Calculated properties

1. Zn5Mn2, film, in (001) orientation,, thickness ≈ 10 Å, indexed as {11-23} in the underlying hexagonal cell, Ni substituted for the outermost Mn: r²SCAN net spin moment 0.72 μB per atom
2. Fe4Pt3Re (Fmm2, no. 42): r²SCAN (remark: not the ground state; doubtful) net spin moment 1.26 μB per atom
3. Pt2Co3Fe5(110) surface (P4/mmm, no. 123), 7.7 Å thick layer: HSE net spin moment 2.23 μB per atom
4. MnNb2Si2(100) surface (P4/mbm, no. 127), 9.5 Å thick layer: HSE (remark: not the ground state; doubtful) net spin moment 0.63 μB per atom
5. MnTl2SiSe4(100) surface (I-42m, no. 121), 4.0 Å thick layer: PBEsol+SOC (remark: not the ground state) net spin moment 0.62 μB per atom
6. TlRuF6 (R-3m, no. 166): GGA-PBEsol net spin moment 0.38 μB per atom
7. Pd2Ni3Cu2 (Cm, no. 8): BEEF-vdW net spin moment 0.29 μB per atom
8. Al2VTi(110) surface (P4/mmm, no. 123), 5.8 Å thick layer: r²SCAN (remark: doubtful) net spin moment 0.31 μB per atom